Simulation summary

1. Ga3AlP3As in Amm2: PBEsol formation energy -0.41 eV/atom